Q: What does rev-vdW-DF2 give for TaSSe (R3m)?
A: The electronic density of states near the Fermi level (within about 0.2 eV) is 0.781 states/eV per atom and the average Fermi velocity is 2.646 10⁵ m/s.

Task: estimate the r2SCAN meta-GGA result for Cd substituting for Cu in Ba3Sc2Cu2O5S2 (I4/mmm) (1 in 4).
Answer: net μ_spin per cell 0.961 μB and largest atomic spin magnetic moment 0.199 μB

Task: estimate the HSE06 hybrid DFT result for the Cu_{i}^0 defect in BeZnSe2 (beryllium zinc selenide) (Cm) (32-atom cell).
Answer: theoretical largest E_g near the Fermi energy 2.329 eV, theoretical electronic gap between occupied and empty levels 0.279 eV, net μ_spin per cell 1 μB and largest atomic spin magnetic moment 0.137 μB

Task: estimate the DFT-LDA result for the (100) surface of Ti2NiAl (I4/mmm) (8.2 Å film) (remark: doubtful: it includes the strain energy of another functional's geometry).
Answer: surface energy 2.09 J/m2

Q: What does DFT (PBEsol) give for Ti2TaMo2 (R-3m)?
A: The electronic density of states near the Fermi level (within about 0.2 eV) is 1.160 states/eV per atom.

Q: What does r2SCAN meta-GGA give for the Ca-Ni compound Ca2Ni (Pnma)?
A: The ΔE_f is -0.08 eV per atom.

Q: What does r2SCAN meta-GGA give for the Cd_{Si} defect (site 3 of 7) in 21R-carborundum (R3m) (14.3% Cd)?
A: The cell length a is 3.086 Å, the lattice parameter c is 56.16 Å, the mean dopant–neighbour distance over the 4 closest atoms is 2.280 Å and the relative change in mean atomic volume is 6.752 %.

Task: estimate the HSE06+SOC result for a neutral H vacancy (site 2 of 4) in H4MnPO5F (P-1) (24-atom cell).
Answer: theoretical electronic gap between occupied and empty levels 2.415 eV, net μ_spin per cell 8.998 μB, largest atomic spin magnetic moment 4.624 μB and maximum on-site orbital magnetic moment (absolute value) 0.001 μB

Q: What does DFT (PBEsol) give for AlNaS3SeZn2 (Cm)?
A: The volume is 21.6 Å3/atom.

Q: What does DFT (PBEsol) give for Lu substituting for Mn in MnCo2Ge (Fm-3m) (1 in 8)?
A: The energy of substitution is 0.12 eV.

Q: What does r2SCAN meta-GGA give for the (110) surface of Fe-Rh-Co-Ga compound FeRhCoGa (F-43m) (8.2 Å film)?
A: The magnetic moment is 1.28 Bohr magnetons per atom.

Q: What does BEEF-vdW give for the Au-Cu compound AuCu3 (Pmmm)?
A: The electronic density of states near the Fermi level (within about 0.4 eV) is 0.285 states/eV per atom.

Task: estimate the r2SCAN meta-GGA result for the Li-Zr compound LiZr3 (I4/mmm).
Answer: electronic density of states near the Fermi level (within about 0.4 eV) 1.038 states/eV per atom

Q: What does HSE06 hybrid DFT give for the (11-20) surface of CdSTe2Zn2 (P3m1) (8.5 Å film)?
A: The nearest-neighbor distance averaged over all atoms is 2.488 Å, the geometric slab thickness excluding atomic radii is 6.976 Å and the shortest interatomic distance is 2.265 Å.

Q: What does vdW-DF2 give for the Pb_{In} defect in Y4InSnC2 (yttrium indium tin carbide) (P-6m2) (1 in 4)?
A: The electronic density of states near the Fermi level (within about 0.4 eV) is 0.494 states/eV per atom.

Task: estimate the r2SCAN meta-GGA result for the Va_{Ru}^0 defect in Ru-Pt compound RuPt2 (I4/mmm) (27-atom cell).
Answer: electronic density of states near the Fermi level (within about 0.4 eV) 1.186 states/eV per atom

Q: What does SevenNet-l3i5 (machine-learned potential) give for TiRu2Si (Fm-3m)?
A: The longitudinal sound velocity v_l (polycrystalline) is 6.304 km/s, the shear sound speed (polycrystalline) is 2.537 km/s and the elastic Debye temperature θ_D is 359.0 K.

Task: estimate the PET-OMat-S (machine-learned potential) result for the (110) surface of Fe3Al5 (P4/mmm) (4.1 Å film).
Answer: surface energy 1.64 J/m2

Task: estimate the r2SCAN meta-GGA result for DyCu2Si2 (dysprosium copper silicide) (I4/mmm).
Answer: ΔE_f -0.59 eV per atom

Q: What does HSE06 hybrid DFT give for the (101) surface of ZrGeO4 (I41/a) (8.8 Å film)?
A: The nearest-neighbor distance averaged over all atoms is 1.811 Å, the geometric slab thickness excluding atomic radii is 8.238 Å and the shortest interatomic distance is 1.722 Å.

Task: estimate the MVS result for IrNi3Cu2 (P-3m1) (remark: doubtful).
Answer: largest atomic spin magnetic moment 0.968 μB

Task: estimate the SG4 result for the Ba-Zn-Ga compound Ba3Zn4Ga2 (C2/m) (remark: doubtful: the cells may differ in a second way, such as a distortion that only some of them made, so their differences needn't come from the stated change).
Answer: electronic density of states near the Fermi level (within about 0.4 eV) 0.855 states/eV per atom

Q: What does PET-MAD-S 1.6 (machine-learned potential) give for RbAg3Br6 (P1)?
A: The Hill shear modulus is 5.62 GPa, the VRH Young's modulus is 15.26 GPa and the Hill-averaged Poisson ratio is 0.358.

Task: estimate the DFT (PBEsol) result for a neutral F interstitial in Y4Se5Te (C2/m) (30-atom cell, from the pure elements).
Answer: formation energy -2.55 eV